crystal	symmetry	system	functional	remark	lowest plasmon excitation energy (polarization-averaged or polarized along the best-conducting direction) [eV]
MgPd4In3 intermetallic	Im-3m, no. 229	wavelength: 633, thickness: 10	PBEsol, for the best-conducting or the mean polarisation	above a zero of ε1 at 2.23 eV that is too damped to count	12.22
Sr4In2N	I41/amd	-	r²SCAN+rVV10, for the best-conducting or the mean polarisation	above a zero of ε1 at 0.60 eV that is too damped to count	7.02
Sr2TaTcO6	Fm-3m	-	r²SCAN, for the best-conducting or the mean polarisation	-	1.36
BaZrSe2	P4/mmm	-	r²SCAN, for the best-conducting or the mean polarisation	-	0.74
SrPd intermetallic	Cmcm, no. 63	-	r²SCAN, for the best-conducting or the mean polarisation	above a zero of ε1 at 0.52 eV that is too damped to count	6.37
Na5In2S2 (sodium indium sulfide)	Cmcm, no. 63	-	r²SCAN+rVV10, for the best-conducting or the mean polarisation	above a zero of ε1 at 1.22 eV that is too damped to count	11.52
Ca5Hf2Ta2N8 (calcium hafnium tantalum nitride)	P-3m1, no. 164	-	r²SCAN+rVV10, for the best-conducting or the mean polarisation	above a zero of ε1 at 1.71 eV that is too damped to count	13.89
ditantalum boride (Ta2B)	I4/mcm, no. 140	-	r²SCAN, for the best-conducting or the mean polarisation	above a zero of ε1 at 2.12 eV that is too damped to count	22.72
BaPd2Al2 intermetallic	P4/nmm, no. 129	wavelength: 633, thickness: 10	PBEsol, for the best-conducting or the mean polarisation	-	11.35
copper monotelluride (CuTe)	F-43m, no. 216	-	r²SCAN+rVV10, for the best-conducting or the mean polarisation	-	2.55
CsNa4Bi4	P4/mmm	-	r²SCAN+rVV10, for the best-conducting or the mean polarisation	-	3.68
ZrCuP (zirconium copper phosphide)	Pnma, no. 62	wavelength: 633, thickness: 10	PBEsol, for the best-conducting or the mean polarisation	above a zero of ε1 at 1.06 eV that is too damped to count	18.87
Mg4HfAl3B4 (magnesium hafnium aluminum boride)	P3m1, no. 156	-	r²SCAN, for the best-conducting or the mean polarisation	-	7.41
Mg6Ir7Al16 intermetallic	Fm-3m, no. 225	-	r²SCAN, for the best-conducting or the mean polarisation	above a zero of ε1 at 2.72 eV that is too damped to count	18.83
ZrNi2Al5	I4/mmm	wavelength: 633, thickness: 10	r²SCAN, for the best-conducting or the mean polarisation	above a zero of ε1 at 1.00 eV that is too damped to count	17.30
Li5Pt3Sb3 (lithium platinum antimonide)	I-4m2, no. 119	wavelength: 633, thickness: 10	PBEsol, for the best-conducting or the mean polarisation	-	2.32
SrMg3Ga	P4/nmm	-	r²SCAN, for the best-conducting or the mean polarisation	-	10.92
PdTl2	I4/mcm	-	r²SCAN+rVV10, for the best-conducting or the mean polarisation	-	11.10
LuCI	C2/m, no. 12	-	r²SCAN+rVV10, for the best-conducting or the mean polarisation	-	2.29
Mg4Tl3Ge4 (magnesium thallium germanide)	C2/m, no. 12	-	r²SCAN, for the best-conducting or the mean polarisation	-	13.12
Ac3In	Pm-3m	wavelength: 532, thickness: 10	PBEsol, for the best-conducting or the mean polarisation	above a zero of ε1 at 0.87 eV that is too damped to count	9.76
CaIn2Bi intermetallic	P4/mmm, no. 123	-	r²SCAN+rVV10, for the best-conducting or the mean polarisation	-	11.16
C15 CaPd2	Fd-3m	-	r²SCAN, for the best-conducting or the mean polarisation	-	8.83
BaRhCd2F (barium rhodium cadmium fluoride)	I4/mmm, no. 139	wavelength: 633, thickness: 10	r²SCAN, for the best-conducting or the mean polarisation	-	5.73
LiPd6ZnIn4 intermetallic	P-3m1, no. 164	-	r²SCAN, for the best-conducting or the mean polarisation	above a zero of ε1 at 2.67 eV that is too damped to count	11.79
antiperovskite SrPt3P	-	-	r²SCAN+rVV10, for the best-conducting or the mean polarisation	-	14.01
Na2Sr2Hg intermetallic	P4/nmm, no. 129	-	r²SCAN, for the best-conducting or the mean polarisation	-	4.48
Ti2Ta2S5	R3m	-	r²SCAN+D4, for the best-conducting or the mean polarisation	-	22.24
Sr2In intermetallic	I4/mmm, no. 139	-	r²SCAN, for the best-conducting or the mean polarisation	-	9.32
CaMgAl	Imma	wavelength: 300, thickness: 10	PBEsol, for the best-conducting or the mean polarisation	-	11.28
ScTc3C (scandium technetium carbide)	Pm-3m, no. 221	wavelength: 450, thickness: 10	PBEsol, for the best-conducting or the mean polarisation	-	11.77
Rh4SiP	P4/mmm, no. 123	-	r²SCAN, for the best-conducting or the mean polarisation	-	22.14